r2SCAN+rVV10//rev-vdW-DF2 gives the reaction Rh(C2H4)2(Cp)* → Rh(C2H4)2* + (Cp)* on Rh(111) precovered with 5.1 O per nm² (lateral cell area: 1.57 nm²) (remark: the same calculation in rev-vdW-DF2 missed its lab check on clean surfaces' barriers; the energy of spin polarization is rev-vdW-DF2's; any barrier to entering the layer is left out; only an estimate, as no saddle converged; the slab's lower magnetic state isn't used) a transition-state energy referenced to the vapor-phase reactant of -0.70 eV.
optB88-vdW//rev-vdW-DF2 gives cleavage of MoI4* into MoI3* + I* on a Mo3Si(110) slab terminated by Si and pre-covered by 3.7 N(CH3)2 per nm² (lateral cell area: 1.35 nm²) (remark: the same calculation in rev-vdW-DF2 missed its lab check on clean surfaces' barriers; the barrier may be too high, as the path starts above the reactants' lowest state; the layer rearranges into a higher form than its reference, and a lower one may exist; the search may have missed a lower arrangement of the layer; any barrier to entering the layer is left out) a transition-state energy referenced to the vapor-phase reactant of -0.57 eV.
RPBE//rev-vdW-DF2 gives the dissociation of adsorbed CH3CH2I into CH2CH2I* and H* on Ru(0001) bearing 1.3 hexafluoroacetylacetonate per nm² (1.59 nm² cell, hfac: hexafluoroacetylacetonate) (remark: any barrier to entering the layer is left out; a reactant or product has no intact minimum; further bonds break past the saddle) a transition-state energy referenced to the vapor-phase reactant of -0.33 eV.
r2SCAN+rVV10//rev-vdW-DF2 predicts that the reaction NiCp(NO)* → Ni(NO)* + (Cp)* on Ni/Si-terminated NiSi(111) precovered with 2.6 N(CH3)2 per nm² (lateral cell area: 1.16 nm²) (remark: the same calculation in rev-vdW-DF2 missed its lab check on clean surfaces' barriers; the layer rearranges into a higher form than its reference, and a lower one may exist; the path may rise further; only an estimate, as no saddle converged) has a transition-state energy referenced to the vapor-phase reactant of -0.83 eV.
RPBE//rev-vdW-DF2 predicts that O–O bond cleavage (O2* → 2 O*) on Ir(111) at a Cp precoverage of 1.2 per nm² (lateral cell area: 1.61 nm²) (remark: any barrier to entering the layer is left out) has a transition-state energy referenced to the vapor-phase reactant of -0.77 eV.
RPBE//rev-vdW-DF2 gives the reaction SiH4* → SiH3* + H* on Si-terminated tetragonal WSi2(112) precovered with 8.0 Cl per nm² (1.24 nm² cell) (remark: the layer has a lower arrangement that the search missed; the surface itself rearranges; counts from the reactant's rearranged layer; may include a further rebuilding of the surface) a transition-state energy referenced to the vapor-phase reactant of 2.42 eV and a change in transition-state energy from the clean surface, with both energies relative to the gas of 1.72 eV.
RPBE//rev-vdW-DF2 predicts that cleavage of AlH(CH3)2* into Al(CH3)2* + H* on an Al3Ta(110) slab terminated by Al and pre-covered by 8.6 CH3 per nm² (lateral cell area: 1.4 nm²) (remark: the layer has a lower arrangement that the search missed; the layer rearranges into a higher form than its reference, and a lower one may exist) has a transition-state energy referenced to the vapor-phase reactant of 2.51 eV.
rev-vdW-DF2 gives the reaction Mo(PF3)6* → Mo(PF3)5* + PF3* on Mo(110) precovered with 4.6 H per nm² (1.75 nm² cell) (remark: this method missed its lab check on clean surfaces' barriers; any barrier to entering the layer is left out; only an estimate, as no saddle converged) a transition-state energy referenced to the vapor-phase reactant of -0.41 eV.
rev-vdW-DF2 gives the reaction Ni(CH2CHCH2)(Cp)* → Ni(CH2CCH2)(Cp)* + H* on Si-terminated NiSi2(111) precovered with 5.2 CH2CHCH2 per nm² (lateral cell area: 1.15 nm²) (remark: this method missed its lab check on clean surfaces' barriers; the layer has a lower arrangement that the search missed; the surface itself rearranges; counts from the reactant's rearranged layer; the top may be too high, as its layer is in a higher form than the reactant's; the search may have missed a lower arrangement of the layer) a transition-state energy referenced to the vapor-phase reactant of 1.90 eV.
rev-vdW-DF2 gives the reaction PtCl2(CO)2* → PtCl2(CO)* + CO* on Si-terminated PtSi(011) (axes b < a < c) precovered with 3.8 CH3 per nm² (1.58 nm² cell) (remark: this method missed its lab check on clean surfaces' barriers; only an estimate, as no saddle converged; further bonds break past the saddle) a transition-state energy referenced to the vapor-phase reactant of -1.53 eV.
RPBE//rev-vdW-DF2 gives the MoI4* → MoI3* + I* step on Si-terminated t-MoSi2(112) at a N(CH3)2 precoverage of 4.0 nm⁻² (lateral cell area: 1.24 nm²) (remark: the saddle has no imaginary mode on a rigid slab; the layer rearranges into a higher form than its reference, and a lower one may exist) a transition-state energy referenced to the vapor-phase reactant of 2.20 eV.
r2SCAN+rVV10//rev-vdW-DF2 predicts that the reaction Cu(dmap)2* → Cu(CH3N(CH3)CH2CH(CH2)O)(dmap)* + H* on Al-terminated θ-CuAl2(001) precovered with 1.6 dmap per nm² (1.83 nm² cell, dmap: 1-dimethylamino-2-propoxide) (remark: the same calculation in rev-vdW-DF2 missed its lab check on clean surfaces' barriers; the surface itself rearranges; the layer rearranges into a higher form than its reference, and a lower one may exist) has a transition-state energy referenced to the vapor-phase reactant of -1.30 eV.
optB88-vdW//rev-vdW-DF2 gives the reaction Ru(chd)(CO)3* → Ru(cyclo[CH2CHCHCHCHCH])(CO)3* + H* on Al-terminated RuAl(100) precovered with 1.2 chd per nm² (1.61 nm² cell, chd: 1,3-cyclohexadiene) (remark: the same calculation in rev-vdW-DF2 missed its lab check on clean surfaces' barriers; any barrier to entering the layer is left out) a transition-state energy referenced to the vapor-phase reactant of -0.43 eV.
RPBE//rev-vdW-DF2 gives the reaction AlCl* → Al* + Cl* on Al/Rh-terminated RhAl(110) precovered with 5.9 Cl per nm² (1.01 nm² cell) (remark: any barrier to entering the layer is left out; only an estimate, as no saddle converged; the top lies below the separated reactants or products) a transition-state energy referenced to the vapor-phase reactant of -0.11 eV.
r2SCAN+rVV10//rev-vdW-DF2 gives the reaction Co(tmeda)Cl2* → Co(CH3N(CH3)CH2CHN(CH3)CH3)Cl2* + H* on Si-terminated CoSi2(111) precovered with 6.1 Co per nm² (1.49 nm² cell, tmeda: tetramethylethylenediamine) (remark: the same calculation in rev-vdW-DF2 missed its lab check on clean surfaces' barriers; the barrier may be too high, as the path starts above the reactants' lowest state) a transition-state energy referenced to the vapor-phase reactant of -1.03 eV.
RPBE//rev-vdW-DF2 predicts that the reaction Co(iPr-dad)2* → Co(iPr-dad)* + iPr-dad* on Co/Si-terminated CoSi(100) precovered with 0.6 iPr-dad per nm² (1.56 nm² cell, iPr-dad: 1,4-diisopropyl-1,4-diazabutadiene) (remark: close to its periodic image, so may depend on the cell's size; a lower path may have been missed; any barrier to entering the layer is left out; only an estimate, as no saddle converged) has a transition-state energy referenced to the vapor-phase reactant of 4.03 eV.
optB88-vdW//rev-vdW-DF2 gives SiH2Cl2(a) → SiH2Cl(a) + Cl(a) on Si-terminated TaSi2(10-12) predosed to a coverage of 7.9 Br atoms/nm² (lateral cell area: 1.53 nm²) (remark: the same calculation in rev-vdW-DF2 missed its lab check on clean surfaces' barriers; the layer has a lower arrangement that the search missed; the surface itself rearranges; the layer rearranges into a higher form than its reference, and a lower one may exist; may include a further rebuilding of the surface; only an estimate, as no saddle converged) a transition-state energy referenced to the vapor-phase reactant of 2.18 eV.
optB88-vdW//rev-vdW-DF2 gives the reaction AlI3* → AlI2* + I* on Al-terminated γ-TiAl(110) precovered with 4.4 N(CH3)2 per nm² (lateral cell area: 1.37 nm²) (remark: the same calculation in rev-vdW-DF2 missed its lab check on clean surfaces' barriers; the saddle has no imaginary mode on a rigid slab; the layer rearranges into a higher form than its reference, and a lower one may exist; any barrier to entering the layer is left out) a transition-state energy referenced to the vapor-phase reactant of 0.16 eV.
RPBE//rev-vdW-DF2 predicts that the reaction Ni(tmeda)Cl2* → Ni(CH3N(CH2)CH2CH2N(CH3)CH3)Cl2* + H* on Al/Ni-terminated NiAl(110) precovered with 21.9 Ni per nm² (1.64 nm² cell, tmeda: tetramethylethylenediamine) (remark: may include the slab's own magnetism; the program warned about an electronic state; may be bound too weakly, as this method favours another spin) has a transition-state energy referenced to the vapor-phase reactant of 0.15 eV and a change in transition-state energy from the clean surface, with both energies relative to the gas of -1.46 eV.
r2SCAN+rVV10//rev-vdW-DF2 predicts that the dissociation of adsorbed Al(CH3)2Cl into adsorbed Al(CH3)2 and Cl on Al/Ir-terminated IrAl(110) at a preadsorbed Ir coverage of 15.6 nm⁻² (lateral cell area: 1.02 nm²) (remark: the same calculation in rev-vdW-DF2 missed its lab check on clean surfaces' barriers; the barrier may be far too high, as the path may not begin at the reactant's lowest pose) has a transition-state energy referenced to the vapor-phase reactant of -2.27 eV.
rev-vdW-DF2 predicts that the dissociation Si3H8* → SiH3SiHSiH3* + H* on the mixed Ru/Si-terminated RuSi(110) surface (CsCl structure) precovered with 3.1 PF3 per nm² (lateral cell area: 0.97 nm²) (remark: this method missed its lab check on clean surfaces' barriers) has a transition-state energy referenced to the vapor-phase reactant of -1.66 eV and a change in transition-state energy from the clean surface, with both energies relative to the gas of 1.53 eV.
r2SCAN+rVV10//rev-vdW-DF2 gives the reaction Al(CH3)2Cl* → Al(CH3)2* + Cl* on Al/Co-terminated CoAl(110) precovered with 14.3 Al per nm² (0.91 nm² cell) (remark: the same calculation in rev-vdW-DF2 missed its lab check on clean surfaces' barriers; the slab's lower magnetic state isn't used; further bonds break past the saddle; the top lies below the separated reactants or products) a transition-state energy referenced to the vapor-phase reactant of -1.55 eV.